Calculated properties

Crystal, Case, Theory, Remark, Result
an adatom of I on free-standing monolayer 2H-WS2, -, HSE06, "such sites, shapes and spins missed their lab check", "spin magnetic moment per supercell, charge state +1 0.0 Bohr magnetons; d(I–S) to the nearest neighbour at q = +1 2.40 Å; h_I above the outer atomic plane (q = +1) 2.32 Å; Bader charge of the I atom in charge state +1 0.26 e; spin magnetic moment per supercell, charge state 0 1 Bohr magnetons; d(I–S) to the nearest neighbour at q = 0 2.96 Å"
N dangling bond (backed by three Ga) with added H near the interface of SiO2 on GaN(1-100), at a depth of 0.9 Å in the GaN from interface 2, HSE06, one site in one model, net spin polarization N↑ − N↓ in charge state 0 0.00 Bohr magnetons
F-decorated dangling bond on an As atom bonded to two Ga and one In near the interface between Al2O3 and the In0.5Ga0.5As(110) substrate, "1.0 Å into In0.5Ga0.5As from interface 2, bottom In0.5Ga0.5As (110) face / Al2O3", HSE06, one site in one model; the passivant doesn't stay bonded at the defect; the defect moves or rebonds away from this site, "net spin polarization N↑ − N↓ in charge state -2 0.00 Bohr magnetons; minimum bond length at the F atom (F–Ga bond), charge state -2 1.919 Å; partial charge of the fluorine atom from intrinsic atomic orbitals, charge state -2 -0.55 e"
a vacancy of S beside a vacancy of S across the layer in free-standing monolayer 1T-HfS2, -, HSE06, "the spin is unsure; a carrier spreads over the cell; such sites, shapes and spins missed their lab check", "spin magnetic moment per supercell, charge state 0 2 Bohr magnetons"
O vacancy in the vicinity of the a-Al2O3/a-ZrO2 interface, "site in the amorphous Al2O3 film, 0.9 Å off interface 1, bonds to 2 aluminum and 1 zirconium", HSE06, one site in one model, "net spin polarization N↑ − N↓ in charge state +1 1 Bohr magnetons; d_min(Al-Zr) across the vacancy, q = +1 3.60 Å; Hirshfeld spin moment of the Al atom carrying the most spin, charge state +1 0.52 Bohr magnetons"
an O vacancy with added H near the interface of amorphous Al2O3 on amorphous SiO2, 1.2 Å into the amorphous Al2O3 from interface 1, HSE06, one site in one model; the passivant doesn't stay bonded at the defect, "net spin polarization N↑ − N↓ in charge state +3 0.00 Bohr magnetons; minimum bond length at the H atom (H–O bond), charge state +3 1.047 Å; partial charge of the hydrogen atom from intrinsic atomic orbitals, charge state +3 0.38 e"
N dangling bond (back-bonded to two Si atoms) with added H near the Si4O5N2/Si(001) interface, "within non-crystalline Si4O5N2, 3.7 Å from interface no. 2", HSE06, one site in one model, net spin polarization N↑ − N↓ in charge state 0 0.00 Bohr magnetons
W on an inner site of N in free-standing monolayer WSi2N4, -, HSE06, "such sites, shapes and spins missed their lab check", "spin magnetic moment per supercell, charge state +1 0.0 Bohr magnetons; spin magnetic moment per supercell, charge state 0 1 Bohr magnetons; spin magnetic moment per supercell, charge state -1 0.0 Bohr magnetons; spin magnetic moment per supercell, charge state -2 3 Bohr magnetons"
an O vacancy with added 2 F near the interface of amorphous HfO2 on amorphous In3GaZn2O8, 0.5 Å into the amorphous In3GaZn2O8 from interface 1, HSE06, one site in one model, net spin polarization N↑ − N↓ in charge state 0 0.00 Bohr magnetons
H_i near the a-SiO2/a-InGaZnO4 interface, "host a-InGaZnO4, depth from interface 1: 5.3 Å, bonded neighbors: 1 O at q = +1, 1 Ga at q = -1", HSE06, one site in one model, "net spin polarization N↑ − N↓ in charge state +1 0.00 Bohr magnetons; minimum bond length at the H atom (H–O bond), charge state +1 0.967 Å; partial charge of the hydrogen atom from intrinsic atomic orbitals, charge state +1 0.35 e"
"C_i near the SiO2/4H-SiC interface, polar (0001) and (000-1) faces", "4.5 Å deep in a-SiO2 on C-face 4H-SiC (000-1), interface 2, bonded to 1 O and 1 Si in charge state +2, to 1 O and 2 Si in charge state -2", HSE06, one site in one model, "net spin polarization N↑ − N↓ in charge state +1 1 Bohr magnetons; minimum bond length at the C atom (C–O bond), charge state +1 1.165 Å; partial charge of the carbon atom from intrinsic atomic orbitals, charge state +1 -0.04 e; Hirshfeld spin moment of the O atom carrying the most spin, charge state +1 0.39 Bohr magnetons"
defect complex V_O + 2 F near the heterointerface of a monoclinic HfO2(001) film on amorphous SiO2, "interface 1, 0.2 Å deep in the monoclinic HfO2", HSE06, one site in one model, net spin polarization N↑ − N↓ in charge state -2 0.00 Bohr magnetons
oxygen-vacancy–nitrogen complex near the interface of an amorphous HfO2 film on amorphous In2O3, "within non-crystalline HfO2, 5.4 Å from interface no. 1", HSE06, one site in one model, "net spin polarization N↑ − N↓ in charge state +1 0.00 Bohr magnetons; minimum bond length at the N atom (N–O bond), charge state +1 1.504 Å; partial charge of the nitrogen atom from intrinsic atomic orbitals, charge state +1 -0.50 e"
N dangling bond (backed by three Al) with S in place of the N near the interface of Al2O3 on Al0.25Ga0.75N(0001), 1.3 Å into the Al0.25Ga0.75N from its (000-1) nitrogen-face interface with Al2O3 (interface 2), HSE06, one site in one model, "net spin polarization N↑ − N↓ in charge state 0 0.00 Bohr magnetons; minimum bond length at the S atom (S–Al bond), charge state 0 2.231 Å; partial charge of the sulfur atom from intrinsic atomic orbitals, charge state 0 -0.32 e"
near-interface H interstitial at coherently strained Al0.25Ga0.75N on GaN(0001), "in the GaN layer, 2.7 Å from its Ga-polar (0001) boundary with Al0.25Ga0.75N (interface 1), +1 state bonded to 1 N, -1 state to 3 Ga", HSE06, one site in one model; its depth differs with its charge, "net spin polarization N↑ − N↓ in charge state +1 0.00 Bohr magnetons; minimum bond length at the H atom (H–N bond), charge state +1 1.005 Å; partial charge of the hydrogen atom from intrinsic atomic orbitals, charge state +1 0.24 e"
near-interfacial V_O in Si0.5Ge0.5(001)/SiO2/HfO2 (Si0.5Ge0.5 pseudomorphic to Si), "0.1 Å into the amorphous SiO2 from interface 1, the upper (001) face of Si0.5Ge0.5 against SiO2, at a site bonded to 2 Si", HSE06, one site in one model, "net spin polarization N↑ − N↓ in charge state -1 1 Bohr magnetons; R_min(Si-Si) across the vacancy (charge -1) 5.26 Å; Hirshfeld spin moment of the Si atom carrying the most spin, charge state -1 0.49 Bohr magnetons"